[PBE] In₅Al₃P₂Sb₆ (No. 6), N_P (next to 3 Al and 1 In), 1 in every 4 substituted: calculated gap between filled and empty levels = 0.000 eV
[PBE] YSc₆N₇ (No. 12): calculated gap between filled and empty levels = 0.019 eV
[RPBE] Ge₄Si (No. 119): calculated gap between filled and empty levels = 0.046 eV
[HSE06] WMoSe₂Te₂ (No. 156), neutral Mo_Te (next to 3 Mo), periodic cell with 24 atoms: calculated gap between filled and empty levels = 0.594 eV, net spin moment of the cell = 2 μB, largest spin moment on one atom = 1.896 μB
[PBE+D3(BJ)] CuBi2LaSe5 (P3m1), Sb substituting for Se (site 5 of 5), 1 in 20: calculated gap between filled and empty levels = 0.000 eV
[HSE06] Al₅PAs₄ (No. 1), neutral Asᵢ, periodic cell with 30 atoms: calculated gap between filled and empty levels = 0.734 eV, net spin moment of the cell = 1 μB, largest spin moment on one atom = 0.301 μB
[HSEsol] stishovite (SiO₂) (No. 136), neutral Fᵢ, periodic cell with 24 atoms: calculated gap between filled and empty levels = 3.431 eV, net spin moment of the cell = 1 μB, largest spin moment on one atom = 0.600 μB
[rev-vdW-DF2] MoSeTe (P-6m2), neutral Te vacancy, 24-atom cell: calculated gap between filled and empty levels = 0.200 eV, calculated widest gap near the Fermi level = 0.211 eV
[WC] InAl₃N₄ (No. 156), C_N (site 3 of 8), with 12.5% carbon: calculated gap between filled and empty levels = 0.000 eV
[HSE03] SnSiGe₂ (No. 156), As_Ge (next to 4 Si), 1 in every 16 substituted: calculated gap between filled and empty levels = 0.000 eV
[PBEsol0] B2SbAs (R3m), neutral B vacancy (next to 1 As and 3 Sb), 32-atom cell: calculated gap between filled and empty levels = 0.000 eV
[B3LYP+D3(BJ)] sulvanite (Cu₃VS₄), Mo_V, 1 in every 4 substituted: calculated gap between filled and empty levels = 0.000 eV, net spin moment of the cell = 1 μB, largest spin moment on one atom = 0.537 μB